r2SCAN meta-GGA run on Fe at the coincidence interface of Mo(001) with TiN(001), one solute atom per 0.79 nm², matched at 8:9 surface cells, rotated by 45°, TiN strained by -0.7% and -0.7% (remark: not checked against measurements; an idealized interface, with no sites tried inside the TiN) finished: surface segregation energy, substitutional solute in bulk Mo to the TiN fracture surface, negative if bound = 1.79 eV